## NbWSe3Te (P3m1)
DFT (r2SCAN) results
mean density of states in a window of roughly ±0.4 eV centred on EF: 0.472 states/eV per atom

## rhombohedral Ni4Pt3 (R3m, #160)
MEAM (force field) results
G_Hill: 75.85 GPa
VRH-averaged elastic modulus E: 204.8 GPa
single-crystal elastic constant C11: 365.6 GPa
single-crystal elastic constant C12: 184.0 GPa
single-crystal elastic constant C13: 164.8 GPa
single-crystal elastic constant C33: 300.4 GPa

## tetragonal MnWTa2 (P4/mmm, #123)
DFT (PBEsol) results
computed band gap: 0.0 eV

## Cs2AlH4F (P4/mmm)
M05-2X results
computed band gap: 4.8 eV

## rhombohedral NdOF (0001) (R-3m, #166), film thickness 6.5 Å
DFT (r2SCAN) results
surface energy: 1.0 J m⁻²

## monoclinic VNb3O8 (Pm, #6)
DFT-LDA results
computed band gap: 0.0 eV

## orthorhombic GaCr3C (Cmcm, #63)
BEEF-vdW results
total magnetic moment per atom: 0.0 Bohr magnetons per atom

## tetragonal AlCd2AgSe4 (I-42m, #121), neutral vacant selenium site (Va_Se), 32-atom supercell, elemental reference states
PET-MAD-S 1.6 (machine-learned potential) results
formation energy: 3.0 eV

## tetragonal Co4Ir5 (100) (I4/mmm, #139), film thickness 7.8 Å
DFT (PBEsol) results
remark: not the ground state
computed band gap: 0.0 eV

## triclinic TiCsSeS2 (110) (P-1, #2), film thickness 3.4 Å
DFT (r2SCAN) results
ionization potential (IP): 3.4 eV

## hexagonal AlCuNiZr (11-20) (P-6m2, #187), film thickness 6.2 Å
MACE-MPA-0 (machine-learned potential) results
surface energy: 1.7 J m⁻²

## MoRu2Ni2 (Fmm2)
MACE-MPA-0 (machine-learned potential) results
G_Hill: 96.23 GPa
VRH-averaged elastic modulus E: 256.1 GPa
single-crystal elastic constant C11: 361.7 GPa
single-crystal elastic constant C12: 175.4 GPa
single-crystal elastic constant C13: 215.6 GPa
single-crystal elastic constant C33: 329.8 GPa

## hexagonal NiPtY (10-10) (P-62m, #189), film thickness 17.6 Å
DFT (r2SCAN) results
mean density of states in a window of roughly ±0.2 eV centred on EF: 0.616 states/eV per atom

## NaAg2TlSe2 (P-3m1), (11-20) surface, 4.5 Å film
hybrid DFT (HSE06) results
ionization potential (IP): 4.7 eV

## cubic AlCoRuTi (F-43m, #216)
SevenNet-0 (machine-learned potential) results
volume per atom: 13 A^3/atom

## tetragonal HfYGe (P4/nmm, #129)
DFT (PBEsol) results
mean density of states in a window of roughly ±0.4 eV centred on EF: 0.805 states/eV per atom

## orthorhombic BiAlO4 (100) (Cmmm, #65), film thickness 9.7 Å
MACE-MPA-0 (machine-learned potential) results
surface energy: 1.0 J m⁻²

## BaIr4Ge6 (I-42m), (001) surface, 4.5 Å film
DFT (r2SCAN) results
surface energy: 1.3 J m⁻²

## tetrataenite (FeNi)
DFT (r2SCAN) results
mean density of states in a window of roughly ±0.4 eV centred on EF: 0.636 states/eV per atom
spin polarisation near the Fermi level: -55.87 %
largest local magnetic moment (spin contribution): 2.913 μ_B
experiment: Fe0.5Ni0.5 (alloy, Fm-3m): ordered moment = 2.6 μB (for Fe, neutron diffraction and magnetometry)

## orthorhombic CaO2 (100) (Pna2_1, #33), film thickness 14.0 Å
MACE-MPA-0 (machine-learned potential) results
surface energy: 1.3 J m⁻²

## Au7Ag6 (R-3m)
vdW-DF-C09 results
computed band gap: 0.0 eV

## orthorhombic ordered In0.5Ga0.5N (Amm2, #38), neutral vacant gallium site (Va_Ga) (site 2 of 2), 32-atom supercell, elemental reference states
hybrid DFT (HSE06) results
formation energy: 7.5 eV

## monoclinic ordered InAs0.6Sb0.4 (C2/m, #12)
r2SCAN+D4 results
mean density of states in a window of roughly ±0.4 eV centred on EF: 0.487 states/eV per atom

## triclinic NbS3, silicon atom occupying a sulfur lattice site (Si_S) (site 4 of 6), 1 of 24 replaced
PET-OMat-S (machine-learned potential) results
remark: doubtful: it includes the strain energy of another functional's geometry
substitution energy: 2.3 eV

## GaAl4P2Sb3 (Imm2), neutral Sb vacancy (next to 4 Al), 30-atom cell, from the pure elements
DFT-LDA results
remark: doubtful: it includes the strain energy of another functional's geometry
formation energy: 3.4 eV

## TlSnCl3 (R-3), Ga substituting for Sn, 1 in 6
DFT-LDA results
remark: doubtful: it includes the strain energy of another functional's geometry
substitution energy: 1.1 eV

## tetragonal Ti5Se4 (110) (I4/m, #87), film thickness 6.8 Å
r2SCAN+SOC results
mean density of states in a window of roughly ±0.2 eV centred on EF: 0.521 states/eV per atom

## Al5As4Sb (Cm), Ge substituting for As (site 2 of 2), 1 in 12
DFT (r2SCAN) results
a: 7.079 angstrom
b: 20.44 angstrom
lattice parameter c: 4.075 angstrom
average distance from the dopant site to its 4 nearest neighbors: 2.445 angstrom
relative variation of the volume per atom: 0.286 %

## orthorhombic IrNb (Pmma, #51), tantalum atom occupying a niobium lattice site (Ta_Nb) (site 1 of 2), 1 of 12 replaced
DFT (r2SCAN) results
a: 13.73 angstrom
b: 2.861 angstrom
lattice parameter c: 4.844 angstrom
average distance from the dopant site to its 12 nearest neighbors: 2.825 angstrom
relative variation of the volume per atom: -0.004 %

## Pt3Ni5Ge5Si3 (Cm), neutral Ni-on-Ge antisite (site 2 of 4), 32-atom cell, from the pure elements
hybrid DFT (HSE06) results
remark: doubtful: it includes the strain energy of another functional's geometry
formation energy: 1.5 eV

## monoclinic Bi2Sr2O2Se3 (010) (C2/m, #12), film thickness 4.1 Å
hybrid DFT (HSE06) results
computed band gap: 3.1 eV

## tetragonal CuRu2NbTa2 (P4mm, #99)
hybrid DFT (HSE06) results
computed band gap: 0.0 eV